Simulation summary

GeSi<sub>3</sub>O<sub>8</sub> (100) surface (Cmmm), film thickness 9.1 Å | PBEsol | E<sub>vac</sub> − E<sub>CBM</sub> 4.90 eV
HfTiO<sub>4</sub> (100) surface (I-4m2), film thickness 3.9 Å | PBEsol | E<sub>vac</sub> − E<sub>CBM</sub> 3.54 eV
Co<sub>2</sub>SbAsSe<sub>2</sub> (001) surface (P2<sub>1</sub>), film thickness 11.6 Å | PBEsol | E<sub>vac</sub> − E<sub>CBM</sub> 4.63 eV
MoO3, Ta substituting for Mo in a sheet, 12.5% Ta | PBEsol (remark: doubtful) | E<sub>vac</sub> − E<sub>CBM</sub> 8.21 eV
HfSSe (P3m1), sheet, 2 layers | LDA (remark: doubtful) | E<sub>vac</sub> − E<sub>CBM</sub> 5.51 eV
InSb (110) surface, film thickness 4.7 Å | PBE | E<sub>vac</sub> − E<sub>CBM</sub> 3.77 eV [measured: electron affinity 4.59 eV (single crystal, (110) face, photoelectric threshold minus gap)]
MgSnIBr<sub>5</sub>, 2D sheet | PBE+D3 (remark: doubtful) | E<sub>vac</sub> − E<sub>CBM</sub> 5.20 eV
Li<sub>3</sub>PS<sub>4</sub> (100) surface (I-42m), film thickness 11.1 Å | PBEsol0 | E<sub>vac</sub> − E<sub>CBM</sub> 2.79 eV
diamond-cubic Sn (110) surface, 4.7 Å layer with hydrogen surface passivation | r2SCAN | E<sub>vac</sub> − E<sub>CBM</sub> 3.44 eV
B6C3SeS2, sheet | LDA (remark: doubtful) | E<sub>vac</sub> − E<sub>CBM</sub> 3.92 eV
brucite-type H<sub>2</sub>NiO<sub>2</sub>, 2D sheet, N = 3 layers | HSE06 | E<sub>vac</sub> − E<sub>CBM</sub> 1.10 eV
Pb4SSeTe2 (C2/m), (010) surface, 8.8 Å film | PBEsol | E<sub>vac</sub> − E<sub>CBM</sub> 3.78 eV
HgSiN<sub>2</sub> (11-20) surface (P3m1), film thickness 7.8 Å | r2SCAN (remark: doubtful: the cells may differ in a second way, such as a distortion that only some of them made, so their differences needn't come from the stated change) | E<sub>vac</sub> − E<sub>CBM</sub> 5.28 eV
Ba<sub>3</sub>In<sub>2</sub>O<sub>6</sub> (101) surface (I4/mmm), film thickness 12.4 Å | vdW-DF2 | E<sub>vac</sub> − E<sub>CBM</sub> 3.53 eV
KH (110) surface (Fm-3m), film thickness 4.0 Å | PBEsol | E<sub>vac</sub> − E<sub>CBM</sub> 0.94 eV
Si<sub>2</sub>GeSn (11-20) surface (P3m1), 8.2 Å layer with hydrogen surface passivation | PBEsol | E<sub>vac</sub> − E<sub>CBM</sub> 3.42 eV
CdZn<sub>2</sub>Se<sub>3</sub> (11-20) surface (P3m1), film thickness 6.1 Å | LDA | E<sub>vac</sub> − E<sub>CBM</sub> 4.13 eV
InAl<sub>2</sub>Sb<sub>3</sub> (11-20) surface (P3m1), film thickness 8.9 Å | HSE06@PBE | E<sub>vac</sub> − E<sub>CBM</sub> 3.73 eV
HgMg3S2Se2 (P3m1), (11-20) surface, 10.4 Å film | r²SCAN+D3(BJ) | E<sub>vac</sub> − E<sub>CBM</sub> 3.95 eV
MgZnBr4 (C2/m), sheet, 2 layers | PBEsol+D3(BJ) | E<sub>vac</sub> − E<sub>CBM</sub> 3.73 eV
3C-SiC (110) surface (F-43m), 9.2 Å layer with hydrogen surface passivation | PBEsol | E<sub>vac</sub> − E<sub>CBM</sub> 3.19 eV
BiSbSeTe2 (P21/m), sheet, 1 layer | r²SCAN+rVV10 | E<sub>vac</sub> − E<sub>CBM</sub> 4.38 eV
Pb4SnTe5 (R-3m), (11-20) surface, 4.5 Å film | r2SCAN | E<sub>vac</sub> − E<sub>CBM</sub> 3.55 eV
Mg<sub>4</sub>ZnO<sub>5</sub> (100) surface (C2/m), film thickness 8.6 Å | LDA | E<sub>vac</sub> − E<sub>CBM</sub> 4.74 eV
rutile-type VF<sub>2</sub> (001) surface, film thickness 8.2 Å | LDA+U | E<sub>vac</sub> − E<sub>CBM</sub> 2.45 eV
Ga<sub>2</sub>NAs (11-20) surface (P3m1), film thickness 3.6 Å | PBEsol | E<sub>vac</sub> − E<sub>CBM</sub> 3.29 eV
ScGaO<sub>3</sub> (11-20) surface (R-3), film thickness 7.8 Å | PBE | E<sub>vac</sub> − E<sub>CBM</sub> 3.53 eV
Al<sub>2</sub>NP (11-20) surface (R3m), film thickness 8.6 Å | PBEsol | E<sub>vac</sub> − E<sub>CBM</sub> 4.37 eV
α-quartz SiO<sub>2</sub> (0001) surface, film thickness 5.5 Å | PBE+D3(BJ) | E<sub>vac</sub> − E<sub>CBM</sub> 4.65 eV [measured: SiO2 (amorphous): electron affinity 0.9 eV (300 K, approximate)]
Na<sub>4</sub>MgTe<sub>2</sub>Cl<sub>2</sub> (100) surface (I4/mmm), film thickness 5.9 Å | LDA | E<sub>vac</sub> − E<sub>CBM</sub> 3.08 eV
wolframite InNbO<sub>4</sub> (001) surface, film thickness 7.8 Å | PW91 | E<sub>vac</sub> − E<sub>CBM</sub> 4.34 eV
MgCdTe2 (R3m), (11-20) surface, 7.0 Å film | HSE06 | E<sub>vac</sub> − E<sub>CBM</sub> 3.38 eV